Simulation summary

crystal & space group & functional & result \\
\hline
Zn(IO3)2 & P21 & crystal optics for second-harmonic generation (r2SCAN's bands, shifted to HSE06's gap) & shortest phase-matching SHG output wavelength 309 nm; birefringence at a wavelength of 1550 nm 0.136; walk-off angle along the optimal phase-matching direction at 1550 nm 4.0 degrees \\
RhPdAs & P-62m & GGA-PBE & atomic volume 15.2 A^3/atom \\
CsPb(CO3)F (cesium lead fluorocarbonate) & P-6m2 & r²SCAN & volumetric mass density 5.50 g/cc; energy relative to the most stable decomposition products -22 meV/atom; atomization energy per atom 4.86 eV per atom \\
barium nitride Ba2N3 & P-1 & r2SCAN+rVV10 & atomic volume 22.5 A^3/atom \\
strontium chromium telluride SrCrTe2 & Cmcm & r2SCAN+rVV10 & volumetric mass density 5.16 g/cc; energy relative to the most stable decomposition products 186 meV/atom; atomization energy per atom 3.71 eV per atom \\
TiTaO4 & Cmmm & r2SCAN+rVV10 & net magnetic moment μ 0.14 μ_B/atom \\
LuNiP & P-6m2 & r2SCAN, from the optical spectrum & free-carrier plasma frequency ωp 4.55 eV \\
Ca-Mg-Cu compound CaMg2Cu2 & P4/mmm & r²SCAN & net magnetic moment μ 0.00 μ_B/atom \\